DFT (r2SCAN) gives a complex of a nitrogen-on-boron antisite defect and a nitrogen-on-boron antisite defect in hexagonal BN (defect charge 0, lattice constants taken from experiment) (remark: such values missed their lab check, which had only other elements) an initial-state B 1s ΔBE referenced to the defect-free host (1 atom, distance to defect center 2.2 Å, algebraic minimum over 2 nonequivalent sites at that distance) of 0.24 eV, an initial-state B 1s core-level shift (CLS, binding-energy scale) from pristine bulk for one atom in the shell 2.2 Å from the defect center, higher in value of the shell's 2 site classes of 0.47 eV, a mean initial-state B 1s binding energy shift of 4 atoms at 3.3 Å from the defect centre, relative to the pristine crystal of 0.23 eV and a mean initial-state B 1s binding energy shift of 2 atoms at 3.7 Å from the defect centre, relative to the pristine crystal of 0.29 eV.